DFT results

Task: estimate the r2SCAN result for La₂WN₃ (Immm).
Answer: calculated band gap 0.00 eV